Computed values

According to DFT (r2SCAN), Cs4RbCuSb2 (R-3m) (+1% uniaxial strain along [1-100]) has a calculated band gap of 1.06 eV.
According to MS2, Pb3Ba (#166) (-1.6% biaxial strain in the (0001) plane) has an electronic density of states near the Fermi level (within about 0.4 eV) of 0.487 states/eV per atom.